First-principles data

MgLa2Pd3As4 (magnesium lanthanum palladium arsenide) in C222, orthorhombic, Zn_Pd defect (4-fold site), on 1 of 9 sublattice sites by r²SCAN+rVV10+SOC → D(E) averaged from about 0.4 eV below to about 0.4 eV above EF 0.268 states/eV per atom
Al2AsBiGe2Sr4 in Pm, monoclinic by LAK → D(E) averaged from about 0.4 eV below to about 0.4 eV above EF 0.206 states/eV per atom
AgCu7 intermetallic in P2/m, monoclinic by r²SCAN+D3(BJ)-ATM → D(E) averaged from about 0.4 eV below to about 0.4 eV above EF 0.280 states/eV per atom
YNiZn4 intermetallic in P-6m2, hexagonal by LDA → D(E) averaged from about 0.4 eV below to about 0.4 eV above EF 0.544 states/eV per atom
ordered Ta0.25Nb0.75Mo in Pmmm, orthorhombic, W_Mo defect (next to 4 Nb and 4 Ta), on 1 of 16 sublattice sites by r2SCAN → D(E) averaged from about 0.4 eV below to about 0.4 eV above EF 0.694 states/eV per atom
Sr2Ni3 intermetallic in Cmce, orthorhombic by HSE06 → D(E) averaged from about 0.4 eV below to about 0.4 eV above EF 0.382 states/eV per atom
Hf3TaNb3C7 (hafnium tantalum niobium carbide) in Cm, monoclinic by PBEsol → D(E) averaged from about 0.4 eV below to about 0.4 eV above EF 0.282 states/eV per atom
SrZn2Al6 in P4/mmm by r²SCAN+SOC (remark: doubtful) → D(E) averaged from about 0.4 eV below to about 0.4 eV above EF 0.382 states/eV per atom
InCo3N (indium cobalt nitride) in Pm-3m, cubic by r2SCAN → D(E) averaged from about 0.4 eV below to about 0.4 eV above EF 0.425 states/eV per atom, spin polarization near the Fermi level -54.83 %, maximum local spin moment 1.120 μB
MgRh2Si (magnesium rhodium silicide) in P4/mmm, tetragonal, Hg_Mg defect, on 1 of 8 sublattice sites by r²SCAN+SOC → D(E) averaged from about 0.4 eV below to about 0.4 eV above EF 0.292 states/eV per atom
HfZr2O (hafnium zirconium oxide) in Pnna, orthorhombic, Vac_O× defect, supercell size: 32 atoms by HSE06 → D(E) averaged from about 0.4 eV below to about 0.4 eV above EF 0.406 states/eV per atom
Zr3Cu4Si4 in C2/m, W substituting for Zr (12-fold site), 1 in 9 by r²SCAN+SOC → D(E) averaged from about 0.4 eV below to about 0.4 eV above EF 0.400 states/eV per atom
Cu3Si2 (copper silicide) in R-3m, rhombohedral, Vac_Si× defect, supercell size: 35 atoms by r2SCAN → D(E) averaged from about 0.4 eV below to about 0.4 eV above EF 0.290 states/eV per atom
Au3CuSn3 intermetallic in R-3, rhombohedral by r²SCAN+SOC → D(E) averaged from about 0.4 eV below to about 0.4 eV above EF 0.325 states/eV per atom
PSSc4Se2 in P2/m, monoclinic, Se_S× defect, supercell size: 32 atoms by HISS → D(E) averaged from about 0.4 eV below to about 0.4 eV above EF 0.349 states/eV per atom
V2Pd3 in P21/m by HISS → D(E) averaged from about 0.4 eV below to about 0.4 eV above EF 0.790 states/eV per atom
Nb3WAl2C2 in P3m1, B substituting for C (next to 6 Nb), 1 in 8 by HSE06 → D(E) averaged from about 0.4 eV below to about 0.4 eV above EF 0.286 states/eV per atom
CMo6N7Nb2 in P3m1, trigonal by MS0 → D(E) averaged from about 0.4 eV below to about 0.4 eV above EF 0.300 states/eV per atom
Sc6Ga2O (scandium gallium oxide) in Fm-3m, cubic, Sc_Ga× defect, supercell size: 36 atoms by AM05 → D(E) averaged from about 0.4 eV below to about 0.4 eV above EF 0.972 states/eV per atom
Pd5Cu2Sb (palladium copper antimonide) in C2/m, monoclinic, Vac_Cu× defect, supercell size: 32 atoms by HSE06 → D(E) averaged from about 0.4 eV below to about 0.4 eV above EF 0.272 states/eV per atom
S3Sc8Se3Sn2 in C2/m, monoclinic by HISS → D(E) averaged from about 0.4 eV below to about 0.4 eV above EF 0.326 states/eV per atom, E_mix (ref. Sc4SnSe3 and Sc4SnS3, both Cmmm) 14.19 meV atom⁻¹
NbNiSi (niobium nickel silicide) in Imma, orthorhombic, Vac_Ni× defect, supercell size: 36 atoms by HISS → D(E) averaged from about 0.4 eV below to about 0.4 eV above EF 0.433 states/eV per atom
YRu3AlSn intermetallic in P-6m2, hexagonal, Cd_Al defect, on 1 of 6 sublattice sites by PBEsol → D(E) averaged from about 0.4 eV below to about 0.4 eV above EF 1.150 states/eV per atom
Mg2YPd in Cmcm, Pt substituting for Pd, 1 in 6 by r²SCAN+SOC → D(E) averaged from about 0.4 eV below to about 0.4 eV above EF 0.527 states/eV per atom
V3B4 (vanadium boride) in C2/m, monoclinic by HSE06 → D(E) averaged from about 0.4 eV below to about 0.4 eV above EF 0.292 states/eV per atom
trigonal BaSi2 in P-3m1, Ca substituting for Ba, 16.7% Ca by HSE12s → D(E) averaged from about 0.4 eV below to about 0.4 eV above EF 0.199 states/eV per atom
Bi3S3Se in P2_1/m, monoclinic by HSE06 (remark: doubtful) → D(E) averaged from about 0.4 eV below to about 0.4 eV above EF 0.190 states/eV per atom
Ba6Ag5Ga intermetallic in C2/m, monoclinic, Vac_Ba× defect (14-fold site), supercell size: 24 atoms by vdW-DF3-opt2 (remark: doubtful: the cell, or its vacuum, may be too small for this result) → D(E) averaged from about 0.4 eV below to about 0.4 eV above EF 0.765 states/eV per atom
V6CrRu intermetallic in P4/mmm, tetragonal by SCAN → D(E) averaged from about 0.4 eV below to about 0.4 eV above EF 1.069 states/eV per atom
Sc3AuIn2 in P4/mmm by r2SCAN → D(E) averaged from about 0.4 eV below to about 0.4 eV above EF 0.797 states/eV per atom
Mg4Pt2Ag intermetallic in R-3m, rhombohedral by r2SCAN → D(E) averaged from about 0.4 eV below to about 0.4 eV above EF 0.327 states/eV per atom
Pt2ZnGa2 intermetallic in P-3m1, trigonal by WC → D(E) averaged from about 0.4 eV below to about 0.4 eV above EF 0.309 states/eV per atom